Q: What does r²SCAN with HSE06 band edges give for a La substitutional on Y in YAG (Y<sub>3</sub>Al<sub>5</sub>O<sub>12</sub>) (Ia-3d, #230) (Δμ<sub>i</sub> = 0 for all elements, relative to the elemental phases) (remark: not checked against measurements)?
A: The energy of defect formation with the Fermi level at the gap centre is 0.96 eV and the thermodynamically stable charge state at E<sub>F</sub> = E<sub>VBM</sub> + E<sub>g</sub>/2 is 0.00 e.

Q: What does HSE06 give for a +2 charged peroxide defect (self-trapped holes) in amorphous In<sub>2</sub>O<sub>3</sub> (on atoms within a few Å of an O site at the VBM, initial O–In bond lengths 2.06, 2.12 and 2.35 Å) (remark: a learned potential made the glass; not checked against measurements, and a related check on crystals missed; one site in one model)?
A: The (+2/0) transition level below the conduction band is 0.74 eV and the (+2/0) transition level above the valence band is 1.24 eV.

Q: What does r²SCAN+rVV10 give for free-standing 2H-MoTe<sub>2</sub> monolayer with Al at the Mo site?
A: The equilibrium charge state at midgap is 0.00 e.

Q: What does RPBE ΔSCF on r²SCAN+rVV10 geometries give for a C atom (in C3H9Si; bonded to 3 H and Si; one of 3 alike) of reacted SiHMe3 (split into C3H9Si (on Co) and H (on Co and Si)) on CoSi<sub>2</sub>(111) without adsorbates, its outer trilayer consisting of one Co plane between two Si planes (adsorbate coverage of 0.91 per nm²) (remark: not checked against measurements; other products may be lower)?
A: The core-level C 1s binding-energy shift (relative to C bonded to 3 H and Si in gaseous SiHMe3, after adding the adsorbate-free surface's work function) is -1.72 eV.

Task: estimate the r²SCAN with HSE06 band edges result for a Rh substitutional on C in 3C-SiC (Δμ<sub>i</sub> = 0 for all elements, relative to the elemental phases) (remark: not converged with the cell's size; not checked against measurements).
Answer: energy of defect formation with the Fermi level at the gap centre 3.02 eV and thermodynamically stable charge state at E<sub>F</sub> = E<sub>VBM</sub> + E<sub>g</sub>/2 1 e

Q: What does DD-RSH-CAM give for a S substitutional on O in C-type Sc<sub>2</sub>O<sub>3</sub> (remark: an unsure finite-size correction; the host's gap may be too wide)?
A: The (+6/+4) transition level above the valence band is 1.92 eV and the (+6/+4) transition level below the conduction band is 5.36 eV.

Task: estimate the r²SCAN+rVV10//rev-vdW-DF2 result for Ru(cymene)(chd) adsorbed on Ru(10-15) (chd: 1,3-cyclohexadiene, cymene: p-cymene) (remark: the same calculation in rev-vdW-DF2 missed its lab check on binding energies).
Answer: harmonic Gibbs free energy of adsorption at 10 Pa and 200 °C -5.02 eV, harmonic Gibbs free energy of adsorption at 10 Pa and 300 °C -4.70 eV and harmonic Gibbs free energy of adsorption at 10 Pa and 400 °C -4.39 eV

Q: What does r²SCAN+rVV10 give for the reaction SiH2Cl* → SiHCl* + H* (decomposition of an adsorbed fragment; the group's H moves to a surface Si atom that is two bonds from its site, and its Si atom bonds to a surface Ge atom that is two bonds from its site) at the two atoms of one dimer (Si-SiH2Cl and Si-Cl) on otherwise adsorbate-free Si<sub>0.5</sub>Ge<sub>0.5</sub>(001) 2×1 surface, epitaxially strained to Si (−2.0%) (A = 2.36 nm² per surface cell) (remark: not checked against measurements; one random arrangement of the alloy)?
A: The ΔE<sub>r</sub> to the product at the lowest-energy site found is -0.68 eV.

Task: estimate the r²SCAN + T-matrix and Boltzmann transport result for a Ni substitutional on Ga in β-Ga<sub>2</sub>O<sub>3</sub> (octahedral Ga site, charge -1, 2 unpaired electrons, no free-carrier scattering, 1e20 defects/cm³) (remark: this method missed its lab check on dopants that give free carriers; leaves out scattering by the defect's spin or reorientation; the longest shear waves are probably too slow).
Answer: avg. phonon-defect scattering rate (ΔM only, f = 1 THz) 0.0020 ns⁻¹

Task: estimate the B2GP-PLYP-D3(BJ)//ωB97X-D3(BJ) result for the gas-phase ion-pair formation e⁻ + RhCp(CO) → Rh(CO)⁺ + Cp⁻ + e⁻ (remark: not checked against measurements; a ground state's spin is unsure).
Answer: 0 K thermochemical limit for the reaction 9.31 eV

Task: estimate the HSE06 result for m-phase ZrO<sub>2</sub> (P21/c), Ca dopant at 3.12% of cation sites, O vacancies at 1.56% (charge-compensating) and 3.12% (uncompensated) of O sites (fully relaxed Zr<sub>31</sub>CaO<sub>61</sub> supercell, one special quasi-random structure) (remark: not checked against measurements; only r2SCAN+rVV10 found the lowest electronic state).
Answer: calculated E<sub>g</sub> (counting any defect levels) 0.90 eV

Task: estimate the scalar-relativistic ωB97M-V result for the Al + Sr system (two neutral atoms in free space) (energies in the center-of-mass system, collision at zero impact parameter, lowest state found) (remark: not checked against measurements).
Answer: classical turning point at 1 eV 2.434 Å, classical turning point at 3 eV 2.114 Å, classical turning point at 10 eV 1.697 Å, classical turning point at 30 eV 1.358 Å, classical turning point at 100 eV 1.024 Å and classical turning point at 300 eV 0.734 Å

Task: estimate the RPBE result for an isolated Ir adatom on 2 ML of pseudomorphic Ir on Rh(111) (remark: the same calculation in r2SCAN+rVV10 missed its lab check on metal adatoms; functionals disagree on its spin; the added element's arrangement is assumed).
Answer: energy of adsorption from the free atom (negative for stable adsorption) -4.786 eV

Q: What does ωB97M-V//r²SCAN+rVV10 give for an inhibitor layer of acetylacetone (enol) (bound by Hacac + OH* → C5H7O2* + H2O) on methylated amorphous SiO2 (a model of SiOCH), with 2.8 Si-CH3 and 1.4 OH per nm² (1.45 nm² cell) (remark: r2SCAN+rVV10 missed its lab check on layers' densities and losses; another form might fill its gaps; one patch of a glass that a learned potential made; the slab may have a lower form; this layer may not form)?
A: The reaction energy per molecule for raising the grafting density from 0 to 0.7 nm⁻² is -0.12 eV and the reaction energy per molecule for raising the grafting density from 0.7 to 1.4 nm⁻² is 1.12 eV.

Q: What does r²SCAN give for Pd (Fm-3m, #225) (under uniaxial tension along [110], all other stress components relaxed) (remark: a lower, probably false magnetic state was set aside; run without spin, though a magnetic state lies lower at the highest stress)?
A: The smallest Christoffel matrix eigenvalue ρv² over all directions at 8.8% tensile strain is 6.4 GPa.

Task: estimate the harmonic transition-state theory on r²SCAN+rVV10//rev-vdW-DF2 result for the reaction TiCpCl2* + AlH3Cl* → TiHCpCl2* + AlH2Cl* on Al-terminated Al3Ti(110) (remark: the same calculation in rev-vdW-DF2 missed its lab check on barriers; may include the slab's own magnetism; only an estimate, as no saddle converged).
Answer: log10 of the forward rate coefficient in s⁻¹ per surface site at 200 °C, for unit coverages of the reactants 8.1, log10 of the forward rate coefficient in s⁻¹ per surface site at 300 °C, for unit coverages of the reactants 9.0, log10 of the forward rate coefficient in s⁻¹ per surface site at 400 °C, for unit coverages of the reactants 9.6 and common logarithm of the rate constant of the back reaction in s⁻¹ per site, at 300 °C and unit coverages 7.5

Q: What does binary-encounter-Bethe (BEB) theory on Hartree-Fock orbitals with an ωB97M-V threshold give for gaseous Zr(GeH3)Cl3 (name: trichloro(germyl)zirconium) (remark: not checked against measurements; Hartree-Fock's electronic state may differ from DFT's)?
A: The total electron-impact ionization cross section at 10 eV is 0.0844 Å², the total electron-impact ionization cross section at 12 eV is 0.486 Å², the total electron-impact ionization cross section at 15 eV is 2.21 Å², the total electron-impact ionization cross section at 20 eV is 6.72 Å², the total electron-impact ionization cross section at 30 eV is 12.4 Å² and the total electron-impact ionization cross section at 50 eV is 16.5 Å².

Q: What does ωB97M-V//ωB97X-D3(BJ) give for gaseous B(vinyl) (name: vinylboron)?
A: The change in cation energy upon geometry optimization from the neutral structure is -0.12 eV and the energy change of the anion on relaxation from the neutral geometry is -0.29 eV.

Q: What does B2GP-PLYP-D3(BJ)//ωB97X-D3(BJ) give for the dissociation of gaseous Pt(CO)<sub>3</sub>(NH<sub>3</sub>) into Pt(CO)<sub>3</sub> and NH<sub>3</sub> (remark: not checked against measurements)?
A: The 0 K bond dissociation energy is 0.28 eV.

Q: What does HSE06 give for ScRh<sub>3</sub> (Pm-3m, #221) (remark: not checked against measurements)?
A: The Fermi surface area (both spin channels included) is 39.1 Å⁻², the average Fermi velocity is 6.71 ×10⁵ m/s and the density of states at the Fermi level is 0.658 states/(eV atom).

Task: estimate the optB88-vdW//r²SCAN+rVV10 result for the reaction MoOCl4 → MoOCl3* + Cl* on amorphous TiO<sub>2</sub> surface bearing 4.1 OH groups per nm² (A = 1.46 nm² per cell) (remark: not checked against measurements; one patch of a glass that a learned potential made).
Answer: energy of the adsorbed products relative to the separated reactants -1.53 eV

Q: What does HSE06+rVV10 on r²SCAN+rVV10 geometries give for isolated Sn atom on substrate-free single-layer h-BN with a 21.8° misorientation tilt boundary of pentagons and heptagons having homonuclear B-B bonds (remark: not checked against measurements)?
A: The permeation barrier through the sheet from the upper side, relative to the adsorption site where the atom lands is 6.16 eV and the penetration barrier from below, relative to the landing site is 5.93 eV.

Task: estimate the r²SCAN result for interstitial As in wurtzite AlN (P63mc) (remark: this charge state isn't settled).
Answer: nearest-neighbor As-N distance (charge state +3) 1.81 Å, nearest-neighbor As-N distance (charge state +2) 1.81 Å, nearest-neighbor As-N distance (charge state 0) 1.80 Å and nearest-neighbor As-N distance (charge state -1) 1.88 Å

Q: What does r²SCAN-D4//ωB97X-D3(BJ) give for the gas-phase electron-impact dissociative ionization e + Te(SH)<sub>2</sub> → Te(SH)⁺ + SH + 2e (remark: not checked against measurements; a ground state's spin is unsure)?
A: The 0 K thermochemical limit for the reaction is 10.61 eV.